1. In4B2P5As (Pm): PET-OMAD-S (machine-learned potential) (remark: without LO-TO splitting) top zone-centre optical mode 653 cm^-1
2. LaPdGa2 (Cmmm): PBE formation enthalpy -0.76 eV atom⁻¹
3. CdZnIn4O8 (F-43m), (110) in-plane biaxial strain of -1%: MACE-MPA-0 (machine-learned potential) volume per atom 13.7 Å3/atom
4. Cu2Se (Pn-3m), at 3 GPa: PBEsol me* 0.24 m_0
5. La4Ti3O12 (R-3), (0001) in-plane biaxial strain of -1.5%: CHGNet 0.3.0+D3(BJ) (machine-learned potential) strain energy per atom 4.809 meV per atom, average of the two in-plane principal stresses (tension taken as positive) -4.229 GPa
6. ordered WSe0.5Te1.5 (P3m1): PBEsol (remark: doubtful: it includes the strain energy of another functional's geometry) formation enthalpy -0.20 eV atom⁻¹
7. Ga2AlP3 (Cm): PBEsol density 3.549 g/cm^3, ⟨dNN⟩ 2.356 Å, unit-cell parameter a 19.96 Å, lattice parameter b 3.843 Å, c lattice constant 6.328 Å, lattice parameter β (conventional cell) 90.01 °
8. Ba2OI2 (Cmmm): PBE volume per atom 36.1 Å3/atom
9. GaSb (R-3m), at 2 GPa: PBEsol+D3(BJ) N(E) within ~0.2 eV of EF 0.481 states/eV per atom, average Fermi velocity 13.98 10⁵ m/s
10. B4 MgS: AM05 calculated band gap Eg 3.43 eV
11. ordered W0.5Mo0.5S2 (P-6m2), at 1.5 GPa: PBE+D3(BJ) lowest zone-center optical phonon frequency (negative if imaginary) 37.85 cm^-1, one-third of the trace of the high-frequency dielectric tensor 12.57
12. Sr2FeH6 (Fm-3m): PBE (remark: without LO-TO splitting) top zone-centre optical mode 1643 cm^-1